Simulation summary

N_i near the a-HfO2/a-In3GaZn2O8 interface, 0.6 Å into the amorphous In3GaZn2O8 from interface 2, bonded to 2 O at charge +3, bonded to 2 Hf + 1 In + 1 O at charge -1 / DFT-r2SCAN (remark: one site in one model; shallow levels aren't counted; includes a wider rearrangement of the stack; a more oxidized form may be more stable) / stable defect charge at EF − EV = 0, with EV that of a-In3GaZn2O8 3 e / charge state of lowest formation energy at the conduction band minimum of amorphous In3GaZn2O8 0.00 e
O_i near the a-Al2O3/a-In3GaZn2O8 interface, 3.4 Å from interface 2 inside amorphous In3GaZn2O8, coordinated by 1 In + 1 O + 1 Zn in the 0 charge state and by 1 In + 2 Zn in the -2 state / DFT-HSE06 (remark: one site in one model; shallow levels aren't counted; the defect moves or rebonds away from this site; its depth differs with its charge) / stable defect charge at EF − EV = 0, with EV that of a-In3GaZn2O8 0.00 e / charge state of lowest formation energy at the conduction band minimum of amorphous In3GaZn2O8 -2 e